{"formula": "free-standing (101) slab of polar orthorhombic (Pca21) ZrO2 with 8 cation layers", "case": "polar axis c, 1×2 cell, with 1 × (F⁻ added on the positive face and O replaced by F on the negative face) per 74 Å² cell", "xc": "r2SCAN+rVV10", "remark": "not checked against measurements; includes the effect of the field from its faces' net charge", "half the slab's total excess 2D stress along the 5.06 Å lattice vector (tensile positive) [N/m]": -3.04, "excess in-plane normal force per unit width per face perpendicular to the 5.06 Å cell edge (positive in tension) [N/m]": 3.07, "magnitude of the shear component of the excess stress per face along the 5.06 Å axis [N/m]": 0.48}